Relaxed structures from a DFT study of Ag on Al's site in Al7BN8 (Cm)

They can include metastable forms and reference structures, such as a clean host or a free molecule. Learned potentials proposed many of the starting structures, and made any amorphous part.

A periodic cell (AgAl41B6N48, charge -3, atomic moments summing to 0.4 μB), relaxed in r2SCAN with forces of up to 0.29 eV/Å left:
96
Lattice="9.7657 0 0.0055 4.8829 -9.1373 0.0027 -0.0177 0 -10.5579" pbc="T T T"
Al 9.878 -9.134 -10.538
Al 5.004 -6.105 -10.544
N 12.88 -6.075 -10.528
Al 9.891 -3.046 -10.531
N 3.137 -0.027 -10.533
N 5.591 -7.645 -9.866
N 10.328 -7.578 -9.67
N 5.483 -4.539 -9.654
Al 7.364 -4.54 -9.674
N 5.514 -1.54 -9.655
Al 7.391 -1.544 -9.671
Al 7.381 -7.658 -9.621
Al 12.217 -7.552 -9.628
Al 2.492 -4.59 -9.632
N 10.377 -4.592 -9.632
Al 2.497 -1.499 -9.632
N 10.382 -1.509 -9.634
Al 4.946 -4.596 -7.858
Al 9.797 -4.533 -7.857
Al 4.977 -1.52 -7.871
Ag 4.709 -7.821 -7.825
N 7.962 -7.76 -7.777
Al 9.903 -7.619 -7.842
N 12.372 -7.394 -7.774
N 3.013 -4.677 -7.8
N 7.912 -4.439 -7.849
N 7.915 -1.646 -7.828
Al 9.848 -1.51 -7.839
N 3.094 -1.446 -7.817
Al 12.268 -9.114 -6.979
Al 7.379 -6.102 -6.978
B 12.113 -6.078 -6.998
N 10.489 -6.023 -6.973
N 10.41 -3.057 -6.979
Al 2.488 -3.042 -6.98
N 5.695 -3.032 -7.041
B 7.329 -3.047 -7.048
B 2.504 -0.048 -6.957
N 5.532 -0.033 -6.972
N 5.599 -5.955 -6.918
N 1.005 -0.23 -6.878
N 7.851 -3.054 -5.51
N 12.735 -6.086 -5.377
Al 4.888 -6.086 -5.292
N 3.144 -3.042 -5.253
Al 5.034 -3.047 -5.272
Al 0.148 -0.002 -5.269
N 3.05 -0.004 -5.34
Al 4.92 -0.013 -5.252
N 8.015 -6.077 -5.221
Al 9.873 -6.082 -5.228
Al 9.739 -3.045 -5.245
N 8.022 -0.024 -5.237
Al 7.381 -7.582 -4.356
Al 12.278 -7.647 -4.358
Al 2.507 -4.538 -4.362
Al 2.503 -1.552 -4.356
N 5.499 -7.59 -4.346
N 10.397 -7.633 -4.342
N 5.5 -4.575 -4.338
Al 7.397 -4.546 -4.338
N 10.399 -4.548 -4.345
Al 7.433 -1.56 -4.327
N 5.535 -1.514 -4.345
N 10.395 -1.55 -4.338
Al 4.962 -7.642 -2.567
Al 9.832 -7.586 -2.57
Al 4.981 -4.551 -2.574
Al 9.787 -4.523 -2.592
Al 9.783 -1.571 -2.593
Al 4.986 -1.527 -2.576
N 12.807 -7.695 -2.508
N 7.921 -7.531 -2.507
N 7.89 -4.815 -2.467
N 3.06 -4.428 -2.514
N 3.066 -1.662 -2.512
N 7.886 -1.262 -2.451
N 5.694 -6.092 -1.753
Al 7.447 -3.041 -1.806
N 0.652 -0.056 -1.756
N 10.578 -9.106 -1.729
B 12.224 -9.089 -1.693
B 7.332 -6.121 -1.698
N 10.422 -6.054 -1.73
Al 12.266 -6.062 -1.699
N 10.629 -3.051 -1.706
B 2.484 -3.047 -1.713
N 5.582 -3.037 -1.718
Al 2.49 -0.027 -1.693
N 12.749 -9.101 -0.097
N 7.882 -6.094 -0.114
N 3.012 -3.046 -0.115
Al 4.899 -9.13 -0.01
Al 9.758 -6.077 -0.01
Al 4.911 -3.041 -0.007
N 8.033 -3.042 -0.021

A periodic cell (AgAl41B6N48, charge -1, atomic moments summing to 0.7 μB), relaxed in r2SCAN with forces of up to 0.27 eV/Å left:
96
Lattice="9.7657 0 0.0055 4.8829 -9.1373 0.0027 -0.0177 0 -10.5579" pbc="T T T"
Al 5 -6.098 -10.539
N 12.886 -6.085 -10.541
Al 9.887 -3.054 -10.529
Al 4.868 -3.047 -10.546
N 8.01 -3.049 -10.531
N 3.137 -0.023 -10.539
Al 4.998 -0.013 -10.544
N 5.554 -7.666 -9.832
N 10.325 -7.592 -9.668
Al 12.203 -7.562 -9.673
Al 7.376 -7.666 -9.633
Al 2.481 -4.604 -9.641
N 10.364 -4.602 -9.633
N 5.474 -4.545 -9.632
Al 7.353 -4.541 -9.639
N 5.506 -1.55 -9.641
Al 7.379 -1.553 -9.646
Al 2.495 -1.499 -9.639
N 10.378 -1.511 -9.638
Al 9.859 -7.616 -7.856
Al 9.802 -4.543 -7.857
Al 4.977 -1.52 -7.861
Al 9.854 -1.532 -7.854
Ag 4.736 -7.8 -7.794
N 7.939 -7.758 -7.786
N 12.454 -7.371 -7.821
N 3.008 -4.681 -7.803
Al 4.934 -4.592 -7.846
N 7.906 -4.434 -7.803
N 7.924 -1.634 -7.8
N 3.09 -1.436 -7.811
Al 12.247 -9.113 -6.984
Al 7.373 -6.114 -6.968
B 12.123 -6.06 -7.015
N 10.504 -6.044 -6.986
B 7.328 -3.054 -7.001
N 10.422 -3.057 -6.994
Al 2.499 -3.044 -6.985
N 5.712 -3.035 -7.015
B 2.52 -0.049 -6.972
N 5.529 -0.007 -6.983
N 5.578 -5.971 -6.895
N 1.001 -0.187 -6.914
N 12.723 -6.083 -5.382
N 7.867 -3.051 -5.398
N 3.035 -0.01 -5.35
N 12.919 -9.131 -5.264
Al 4.866 -6.082 -5.261
Al 9.766 -3.052 -5.28
N 3.138 -3.046 -5.255
Al 5.019 -3.047 -5.26
Al 0.161 -0.003 -5.252
Al 4.905 -0.001 -5.26
N 8.019 -6.097 -5.23
Al 9.88 -6.085 -5.233
Al 7.384 -7.589 -4.355
Al 12.272 -7.639 -4.365
Al 7.366 -4.605 -4.365
Al 2.497 -4.536 -4.365
Al 2.504 -1.559 -4.36
N 5.518 -1.503 -4.35
Al 7.394 -1.493 -4.374
N 5.502 -7.589 -4.346
N 10.395 -7.635 -4.345
N 5.49 -4.576 -4.329
N 10.382 -4.538 -4.343
N 10.385 -1.566 -4.345
Al 4.968 -7.631 -2.57
Al 9.842 -7.606 -2.574
Al 9.838 -4.578 -2.575
Al 4.956 -4.55 -2.568
Al 4.965 -1.539 -2.579
Al 9.842 -1.53 -2.581
N 12.811 -7.743 -2.516
N 7.926 -7.494 -2.507
N 7.925 -4.691 -2.517
N 3.04 -4.44 -2.517
N 3.048 -1.659 -2.517
N 7.927 -1.404 -2.522
N 5.71 -6.08 -1.748
B 7.336 -6.091 -1.706
N 10.43 -6.09 -1.719
Al 12.271 -6.09 -1.705
B 2.463 -3.051 -1.714
N 10.594 -3.054 -1.726
N 5.548 -3.042 -1.702
Al 7.387 -3.048 -1.699
N 0.664 -0.027 -1.747
Al 2.5 -0.009 -1.697
N 5.713 -0.002 -1.743
B 7.342 -0.001 -1.719
N 7.869 -6.083 -0.121
N 2.988 -3.053 -0.12
N 7.863 0.001 -0.125
Al 9.753 -6.088 -0.007
Al 9.772 -0.017 -0.019

A periodic cell (AgAl41B6N48, charge +1, atomic moments summing to 0.7 μB), relaxed in r2SCAN with forces of up to 0.22 eV/Å left:
96
Lattice="9.7657 0 0.0055 4.8829 -9.1373 0.0027 -0.0177 0 -10.5579" pbc="T T T"
Al 4.982 -6.062 -10.542
N 12.882 -6.078 -10.54
Al 9.886 -3.051 -10.535
N 8.009 -3.041 -10.528
N 3.127 -0.014 -10.534
Al 4.994 -0.012 -10.546
N 5.535 -7.659 -9.751
Al 12.176 -7.553 -9.713
Al 7.368 -1.548 -9.653
Al 7.416 -7.659 -9.629
N 10.316 -7.588 -9.65
Al 2.468 -4.592 -9.65
N 10.354 -4.596 -9.627
N 5.476 -4.539 -9.628
Al 7.356 -4.529 -9.641
Al 2.5 -1.5 -9.641
N 5.497 -1.548 -9.637
N 10.381 -1.504 -9.633
Al 9.837 -7.608 -7.853
Al 4.909 -4.556 -7.871
Al 9.809 -4.542 -7.853
Al 9.848 -1.567 -7.869
Al 4.98 -1.518 -7.862
Ag 4.753 -7.79 -7.765
N 7.927 -7.757 -7.783
N 12.537 -7.328 -7.841
N 3.004 -4.672 -7.801
N 7.895 -4.433 -7.787
N 7.935 -1.605 -7.813
N 3.089 -1.419 -7.799
N 10.416 -9.126 -6.988
Al 7.406 -6.117 -6.97
N 10.521 -6.054 -6.993
B 12.139 -6.022 -7.003
N 5.716 -3.052 -7.005
B 7.326 -3.085 -6.968
Al 2.502 -3.032 -6.971
N 10.427 -3.049 -6.983
N 1.005 -0.133 -6.95
B 2.549 -0.05 -6.973
Al 7.349 -0.009 -6.97
N 5.552 -6.002 -6.922
N 12.724 -6.076 -5.393
N 7.867 -3.046 -5.399
N 3.026 -0.008 -5.363
Al 9.785 -9.131 -5.252
N 12.931 -9.118 -5.273
Al 9.765 -3.05 -5.269
Al 4.845 -6.083 -5.221
N 8.009 -6.091 -5.239
Al 9.881 -6.083 -5.231
N 3.142 -3.045 -5.25
Al 5.016 -3.039 -5.246
Al 0.164 -0.005 -5.216
Al 12.26 -7.633 -4.362
Al 7.379 -4.6 -4.352
Al 2.487 -4.526 -4.358
Al 2.515 -1.561 -4.351
N 5.521 -1.493 -4.355
Al 7.397 -1.486 -4.367
N 5.506 -7.585 -4.348
Al 7.392 -7.583 -4.348
N 10.387 -7.631 -4.346
N 5.5 -4.584 -4.344
N 10.374 -4.537 -4.343
N 10.394 -1.559 -4.344
Al 4.956 -7.625 -2.569
Al 9.841 -7.6 -2.568
Al 9.837 -4.576 -2.569
Al 4.955 -4.547 -2.568
Al 4.966 -1.531 -2.578
Al 9.845 -1.52 -2.57
N 12.806 -7.736 -2.52
N 7.924 -7.486 -2.504
N 7.921 -4.693 -2.509
N 3.042 -4.435 -2.519
N 3.048 -1.652 -2.513
N 7.932 -1.392 -2.521
N 10.597 -9.133 -1.735
B 12.22 -9.131 -1.725
N 5.707 -6.091 -1.732
B 7.338 -6.094 -1.711
N 10.427 -6.086 -1.709
Al 12.266 -6.08 -1.712
B 2.462 -3.047 -1.717
N 5.549 -3.04 -1.709
Al 7.388 -3.042 -1.698
N 10.595 -3.045 -1.728
N 0.668 -0.002 -1.723
Al 2.51 -0.004 -1.7
N 12.743 -9.125 -0.114
N 7.853 -6.088 -0.111
N 2.986 -3.048 -0.119
Al 9.747 -6.079 -0.004
Al 4.882 -3.04 0.002
Al 9.751 -0.044 -0.019

A periodic cell (AgAl41B6N48, charge +1, atomic moments summing to 2.3 μB), relaxed in r2SCAN with forces of up to 0.19 eV/Å left:
96
Lattice="9.7657 0 0.0055 4.8829 -9.1373 0.0027 -0.0177 0 -10.5579" pbc="T T T"
N 12.888 -6.085 -10.527
N 8.013 -3.038 -10.527
Al 9.888 -3.048 -10.533
N 3.134 -0.012 -10.541
Al 5.001 -0.009 -10.544
N 5.564 -7.637 -9.838
Al 7.43 -7.644 -9.66
Al 12.191 -7.567 -9.695
N 10.325 -7.586 -9.637
Al 2.476 -4.593 -9.646
N 10.365 -4.591 -9.626
N 5.481 -4.533 -9.634
Al 7.365 -4.527 -9.643
Al 7.363 -1.552 -9.646
Al 2.494 -1.491 -9.643
N 5.49 -1.544 -9.632
N 10.374 -1.493 -9.631
Ag 4.878 -7.684 -7.859
Al 4.922 -4.536 -7.873
Al 9.82 -4.55 -7.856
Al 9.818 -1.583 -7.872
Al 4.962 -1.516 -7.858
N 7.891 -7.754 -7.787
Al 9.82 -7.624 -7.845
N 12.519 -7.426 -7.781
N 3.016 -4.692 -7.796
N 7.911 -4.429 -7.795
N 7.917 -1.623 -7.803
N 3.06 -1.415 -7.795
Al 7.417 -6.087 -6.968
N 10.541 -6.072 -6.996
B 12.164 -6.042 -6.975
B 7.329 -3.066 -6.976
N 10.423 -3.058 -6.981
Al 2.497 -3.046 -6.97
N 5.71 -3.039 -7.006
B 2.522 -0.046 -6.965
N 5.514 -0.002 -6.983
Al 7.341 -0.023 -6.954
N 5.581 -5.948 -6.909
N 0.944 -0.191 -6.905
N 12.729 -6.083 -5.391
N 7.863 -3.046 -5.399
N 3.005 -0.009 -5.374
N 12.907 -9.13 -5.252
Al 9.761 -3.057 -5.266
Al 4.889 -0.001 -5.252
Al 4.852 -6.078 -5.226
N 8.018 -6.09 -5.238
Al 9.887 -6.088 -5.229
N 3.138 -3.046 -5.25
Al 5.013 -3.038 -5.247
Al 0.124 -0.011 -5.197
N 5.499 -7.585 -4.355
Al 7.385 -7.582 -4.354
Al 12.254 -7.639 -4.354
Al 7.378 -4.598 -4.355
Al 2.491 -4.529 -4.354
Al 7.384 -1.495 -4.357
N 10.381 -7.637 -4.344
N 5.499 -4.58 -4.344
N 10.38 -4.543 -4.342
Al 2.505 -1.564 -4.35
N 10.386 -1.566 -4.342
N 5.509 -1.496 -4.348
Al 4.959 -7.622 -2.573
Al 9.84 -7.599 -2.567
Al 9.84 -4.575 -2.568
Al 4.957 -4.539 -2.573
Al 4.962 -1.53 -2.573
Al 9.843 -1.525 -2.572
N 12.808 -7.738 -2.514
N 7.923 -7.484 -2.511
N 7.925 -4.688 -2.514
N 3.043 -4.436 -2.515
N 3.046 -1.652 -2.513
N 7.929 -1.392 -2.514
N 5.714 -6.08 -1.753
N 10.597 -9.132 -1.734
B 12.22 -9.133 -1.725
B 7.346 -6.084 -1.723
N 10.432 -6.087 -1.71
Al 12.27 -6.083 -1.704
B 2.461 -3.045 -1.714
N 5.55 -3.037 -1.707
Al 7.388 -3.042 -1.695
N 10.596 -3.046 -1.725
N 0.668 -0.006 -1.737
Al 2.508 -0.002 -1.705
N 12.743 -9.13 -0.108
N 7.873 -6.074 -0.121
N 2.986 -3.044 -0.113
Al 9.763 -6.074 -0.003
Al 5.009 -6.043 -0.014
Al 4.882 -3.033 0.002
Al 9.751 -0.039 -0.035

A periodic cell (AgAl41B6N48, charge -2), relaxed in r2SCAN with forces of up to 0.24 eV/Å left:
96
Lattice="9.7657 0 0.0055 4.8829 -9.1373 0.0027 -0.0177 0 -10.5579" pbc="T T T"
N 8.011 -3.055 -10.551
Al 4.986 -6.098 -10.541
Al 9.761 -6.101 -10.541
N 12.894 -6.089 -10.548
Al 4.877 -3.04 -10.542
Al 9.869 -3.044 -10.539
N 2.681 -0.002 -10.493
Al 12.242 -7.597 -9.66
Al 2.475 -4.615 -9.659
Al 7.358 -4.529 -9.656
Al 7.36 -1.546 -9.662
N 5.43 -7.604 -9.603
Al 7.316 -7.625 -9.616
N 5.484 -4.579 -9.644
N 10.367 -4.562 -9.641
Al 2.435 -1.519 -9.618
N 10.314 -1.537 -9.601
N 10.445 -7.396 -9.511
N 5.562 -1.744 -9.515
Al 4.955 -4.577 -7.87
Al 9.838 -4.563 -7.867
Al 4.958 -1.521 -7.853
N 7.907 -7.739 -7.777
Al 4.928 -7.597 -7.843
Al 9.839 -7.62 -7.85
N 12.798 -7.492 -7.769
N 3.032 -4.694 -7.808
N 7.916 -4.45 -7.804
N 7.915 -1.652 -7.771
Al 9.811 -1.545 -7.84
N 3.027 -1.405 -7.779
N 5.536 -6.085 -6.986
Al 7.376 -6.09 -6.977
N 10.586 -6.068 -6.979
B 12.207 -6.098 -6.989
Al 2.493 -3.053 -6.98
N 5.703 -3.072 -6.981
N 10.419 -3.055 -6.983
B 7.325 -3.045 -6.992
N 0.812 -0.001 -7.014
B 2.448 -0.004 -7
N 5.533 -0.002 -6.979
Al 7.37 -0.003 -6.975
N 12.751 -6.089 -5.388
N 7.869 -3.055 -5.391
N 2.988 -0.003 -5.393
Al 4.881 -6.094 -5.274
N 8.016 -6.082 -5.253
N 3.135 -3.06 -5.256
Al 9.764 -3.048 -5.271
Al 0.131 -0.002 -5.256
Al 4.888 -0.002 -5.267
Al 9.89 -6.077 -5.248
Al 5.009 -3.065 -5.25
N 8.016 -0.003 -5.242
N 5.521 -7.587 -4.378
Al 7.398 -7.584 -4.365
N 10.37 -7.617 -4.374
Al 12.252 -7.643 -4.357
Al 7.378 -4.602 -4.356
Al 2.496 -4.541 -4.359
Al 2.516 -1.558 -4.368
N 10.405 -1.553 -4.376
N 5.489 -1.524 -4.376
Al 7.37 -1.501 -4.36
N 5.499 -4.606 -4.343
N 10.382 -4.536 -4.34
N 12.866 -7.688 -2.555
Al 4.979 -7.614 -2.601
Al 9.865 -7.626 -2.557
Al 4.963 -4.559 -2.566
Al 9.846 -4.582 -2.563
Al 4.983 -1.516 -2.559
N 7.985 -1.458 -2.559
Al 9.863 -1.528 -2.599
N 7.929 -7.493 -2.526
N 7.932 -4.704 -2.52
N 3.05 -4.442 -2.524
N 3.047 -1.651 -2.53
N 5.902 -0.001 -2.034
N 0.636 -0.002 -1.782
B 7.389 -0.001 -1.772
N 5.726 -6.095 -1.737
B 7.351 -6.103 -1.707
N 10.438 -6.088 -1.715
Al 12.279 -6.095 -1.706
N 5.556 -3.053 -1.716
B 2.467 -3.042 -1.709
Al 7.396 -3.049 -1.709
N 10.609 -3.045 -1.734
Al 2.48 -0.004 -1.699
Ag 4.839 -0.001 -0.153
N 7.87 -6.09 -0.116
N 2.987 -3.054 -0.119
N 7.922 -0.004 -0.149
Al 0.086 -0.002 -0.007

A periodic cell (AgAl41B6N48), relaxed in r2SCAN with forces of up to 0.23 eV/Å left:
96
Lattice="9.7657 0 0.0055 4.8829 -9.1373 0.0027 -0.0177 0 -10.5579" pbc="T T T"
Al 14.548 -9.134 -10.483
Al 5.013 -6.128 -10.54
N 12.904 -6.099 -10.537
N 8.022 -3.035 -10.542
Al 9.895 -3.008 -10.538
N 3.167 0 -10.5
Ag 5.308 0 -10.471
N 7.765 0.001 -10.197
Al 2.484 -4.592 -9.659
Al 7.366 -4.54 -9.656
N 5.509 -7.65 -9.619
Al 7.403 -7.632 -9.623
N 5.494 -4.602 -9.649
N 10.378 -4.532 -9.646
Al 2.517 -1.506 -9.624
N 10.386 -1.485 -9.616
Al 12.245 -7.481 -9.495
N 10.389 -7.284 -9.493
N 5.506 -1.848 -9.498
Al 7.361 -1.654 -9.499
Al 4.958 -4.582 -7.87
Al 9.842 -4.551 -7.867
N 7.903 -7.739 -7.772
Al 4.965 -7.592 -7.838
Al 9.806 -7.59 -7.801
N 3.041 -4.675 -7.813
N 7.925 -4.459 -7.811
Al 4.923 -1.539 -7.805
Al 9.845 -1.541 -7.835
N 3.02 -1.393 -7.774
N 12.816 -7.425 -7.705
N 7.931 -1.71 -7.707
N 5.696 -9.135 -7.006
B 7.326 -9.135 -6.988
N 10.426 -9.133 -7.018
Al 12.269 -9.135 -7.004
N 5.545 -6.081 -6.984
Al 7.378 -6.081 -6.972
N 10.595 -6.053 -6.986
B 12.234 -6.072 -6.962
Al 2.493 -3.052 -6.977
N 5.707 -3.077 -6.989
B 7.349 -3.061 -6.968
N 10.426 -3.05 -6.979
N 12.759 -6.054 -5.385
N 7.876 -3.08 -5.389
N 2.983 0.001 -5.4
Al 5.001 -9.134 -5.261
Al 9.765 -9.134 -5.293
N 12.888 -9.135 -5.27
Al 4.888 -6.091 -5.272
Al 9.877 -6.05 -5.262
N 3.125 -3.05 -5.25
Al 4.994 -3.083 -5.264
Al 9.769 -3.043 -5.268
N 8.008 -6.081 -5.245
Al 7.359 -1.522 -4.451
N 5.504 -7.597 -4.36
Al 7.382 -7.585 -4.377
N 10.368 -7.602 -4.419
Al 12.243 -7.612 -4.448
Al 2.49 -4.529 -4.352
Al 2.497 -1.548 -4.379
N 5.484 -1.529 -4.422
N 10.386 -1.535 -4.359
N 5.496 -4.605 -4.344
Al 7.372 -4.602 -4.348
N 10.38 -4.528 -4.34
N 12.821 -7.758 -2.603
Al 4.982 -7.637 -2.586
Al 9.821 -7.574 -2.634
Al 4.955 -4.566 -2.579
Al 9.835 -4.567 -2.576
Al 4.937 -1.559 -2.638
Al 9.864 -1.497 -2.586
N 7.938 -1.377 -2.607
N 7.913 -7.493 -2.524
N 7.918 -4.683 -2.509
N 3.038 -4.455 -2.513
N 3.03 -1.641 -2.528
B 7.246 -0.001 -2.286
N 10.687 -9.135 -2.127
N 5.523 -9.136 -1.655
Al 7.401 -9.135 -1.68
N 5.703 -6.098 -1.743
B 7.335 -6.086 -1.711
N 10.427 -6.091 -1.732
Al 12.264 -6.121 -1.699
B 2.45 -3.052 -1.716
N 5.543 -3.04 -1.733
Al 7.381 -3.015 -1.703
N 10.586 -3.033 -1.742
N 7.864 -6.084 -0.136
N 2.981 -3.05 -0.144
Al 9.751 -6.012 -0.022
Al 4.867 -3.121 -0.023

A periodic cell (AgAl41B6N48, atomic moments summing to 1.6 μB), relaxed in r2SCAN with forces of up to 0.18 eV/Å left:
96
Lattice="9.7657 0 0.0055 4.8829 -9.1373 0.0027 -0.0177 0 -10.5579" pbc="T T T"
N 7.923 -9.136 -10.51
Al 14.607 -9.134 -10.468
Al 5.009 -6.109 -10.532
N 12.898 -6.104 -10.532
N 8.015 -3.029 -10.535
Al 9.892 -3.023 -10.528
N 12.775 -9.135 -10.22
Al 2.491 -4.601 -9.656
Al 7.373 -4.534 -9.654
N 5.513 -7.619 -9.604
Al 7.384 -7.631 -9.617
N 5.495 -4.563 -9.644
N 10.379 -4.571 -9.642
Al 2.499 -1.503 -9.619
N 10.393 -1.513 -9.601
Al 12.283 -7.535 -9.514
N 10.407 -7.378 -9.484
N 5.524 -1.753 -9.489
Al 7.4 -1.597 -9.518
Al 4.956 -4.58 -7.864
Al 9.84 -4.552 -7.861
N 7.908 -7.74 -7.766
Al 4.959 -7.591 -7.835
Al 9.808 -7.607 -7.783
N 3.041 -4.676 -7.812
N 7.925 -4.459 -7.81
Al 4.927 -1.525 -7.787
Al 9.841 -1.541 -7.831
N 3.027 -1.395 -7.769
N 12.813 -7.425 -7.702
N 7.929 -1.71 -7.706
N 5.698 -9.134 -7.003
N 10.433 -9.134 -6.995
Al 12.274 -9.136 -6.998
N 5.544 -6.079 -6.98
Al 7.377 -6.081 -6.973
N 10.591 -6.058 -6.992
B 12.232 -6.076 -6.967
Al 2.493 -3.054 -6.976
N 5.708 -3.073 -6.995
B 7.35 -3.059 -6.971
N 10.426 -3.053 -6.976
B 2.445 0.001 -6.989
N 12.755 -6.053 -5.385
N 7.873 -3.082 -5.388
N 2.979 0 -5.395
Al 5 -9.134 -5.257
Al 9.761 -9.135 -5.284
N 12.889 -9.136 -5.264
Al 4.884 -6.089 -5.269
Al 9.875 -6.047 -5.266
Al 4.993 -3.087 -5.269
Al 9.767 -3.045 -5.265
N 8.006 -6.082 -5.245
N 3.124 -3.051 -5.248
Al 7.36 -1.524 -4.452
N 5.5 -7.593 -4.359
Al 7.374 -7.584 -4.375
N 10.368 -7.598 -4.427
Al 12.243 -7.611 -4.449
Al 2.49 -1.551 -4.377
N 5.485 -1.534 -4.43
N 10.382 -1.538 -4.357
N 5.493 -4.603 -4.336
Al 7.37 -4.604 -4.346
Al 2.488 -4.529 -4.35
N 10.376 -4.531 -4.334
Al 9.811 -7.566 -2.657
Al 4.927 -1.569 -2.659
N 12.819 -7.755 -2.607
Al 4.976 -7.634 -2.583
Al 4.953 -4.562 -2.568
Al 9.836 -4.571 -2.565
Al 9.86 -1.499 -2.581
N 7.937 -1.381 -2.609
N 7.911 -7.492 -2.525
N 7.919 -4.68 -2.505
N 3.036 -4.456 -2.509
N 3.027 -1.644 -2.529
B 7.265 -0.001 -2.285
N 10.695 -9.136 -2.163
N 5.511 -9.135 -1.669
Al 7.37 -9.136 -1.687
N 5.703 -6.094 -1.736
B 7.334 -6.084 -1.707
N 10.424 -6.106 -1.724
Al 12.266 -6.124 -1.695
B 2.451 -3.052 -1.71
N 5.541 -3.027 -1.726
Al 7.381 -3.012 -1.698
N 10.585 -3.037 -1.732
Ag 10.15 -9.133 -0.095
N 7.87 -6.086 -0.13
N 2.986 -3.048 -0.134
Al 9.754 -6.052 -0.011
Al 4.87 -3.081 -0.013

A periodic cell (AgAl41B6N48, charge +2, atomic moments summing to 1.5 μB), relaxed in r2SCAN with forces of up to 0.16 eV/Å left:
96
Lattice="9.7657 0 0.0055 4.8829 -9.1373 0.0027 -0.0177 0 -10.5579" pbc="T T T"
N 8.077 -9.136 -10.516
Al 14.568 -9.134 -10.501
Al 5.017 -6.106 -10.542
N 12.903 -6.094 -10.536
N 8.018 -3.041 -10.537
Al 9.897 -3.026 -10.538
N 12.601 -9.136 -10.268
N 5.494 -7.647 -9.625
Al 7.387 -7.626 -9.619
Al 2.487 -4.591 -9.649
N 5.493 -4.562 -9.639
N 10.375 -4.571 -9.637
Al 7.369 -4.544 -9.646
Al 2.499 -1.506 -9.622
N 10.37 -1.486 -9.622
Al 12.288 -7.472 -9.491
N 10.398 -7.33 -9.485
N 5.512 -1.8 -9.488
Al 7.404 -1.661 -9.494
Al 4.949 -4.587 -7.859
Al 9.834 -4.546 -7.856
N 7.898 -7.74 -7.78
Al 4.977 -7.597 -7.829
Al 9.781 -7.606 -7.761
N 3.037 -4.686 -7.809
N 7.921 -4.448 -7.806
Al 4.898 -1.526 -7.763
Al 9.857 -1.536 -7.825
N 3.015 -1.393 -7.783
N 12.824 -7.44 -7.708
N 7.939 -1.694 -7.712
N 5.702 -9.134 -7.003
N 10.429 -9.134 -7.007
Al 12.275 -9.136 -6.986
N 5.546 -6.08 -6.984
Al 7.376 -6.076 -6.971
N 10.598 -6.068 -7.003
B 12.242 -6.072 -6.967
Al 2.492 -3.058 -6.974
N 5.715 -3.064 -7.006
B 7.358 -3.068 -6.971
N 10.429 -3.052 -6.981
B 2.435 -0.001 -6.984
N 12.755 -6.055 -5.39
N 7.872 -3.08 -5.394
N 2.982 0.001 -5.404
Al 5.003 -9.135 -5.259
Al 9.759 -9.135 -5.283
N 12.895 -9.136 -5.264
Al 4.887 -6.087 -5.274
Al 9.883 -6.059 -5.257
Al 5 -3.075 -5.259
N 3.136 -3.044 -5.253
Al 9.77 -3.047 -5.27
N 8.019 -6.09 -5.25
Al 7.377 -1.521 -4.452
N 5.495 -7.593 -4.36
Al 7.368 -7.585 -4.387
N 10.382 -7.622 -4.396
Al 12.26 -7.614 -4.449
Al 7.375 -4.612 -4.354
Al 2.494 -4.524 -4.357
Al 2.484 -1.55 -4.39
N 5.499 -1.511 -4.399
N 10.377 -1.54 -4.358
N 5.499 -4.598 -4.347
N 10.383 -4.536 -4.344
Al 4.903 -1.596 -2.65
N 12.819 -7.767 -2.59
Al 4.989 -7.627 -2.588
Al 9.786 -7.535 -2.647
Al 4.953 -4.564 -2.583
Al 9.836 -4.569 -2.58
Al 9.873 -1.504 -2.586
N 7.937 -1.369 -2.593
N 7.901 -7.491 -2.527
N 7.918 -4.686 -2.509
N 3.035 -4.449 -2.511
N 3.017 -1.645 -2.531
B 7.307 0 -2.258
N 10.682 -9.133 -2.091
N 5.524 -9.134 -1.661
Al 7.391 -9.136 -1.705
N 5.702 -6.088 -1.741
B 7.324 -6.078 -1.72
N 10.427 -6.1 -1.72
Al 12.269 -6.109 -1.7
B 2.441 -3.058 -1.722
N 5.543 -3.031 -1.722
Al 7.383 -3.027 -1.703
N 10.582 -3.042 -1.737
N 7.851 -6.092 -0.13
N 2.967 -3.042 -0.134
Al 9.725 -6.011 -0.034
Al 4.839 -3.121 -0.035
Ag 5.365 0.001 -0.004
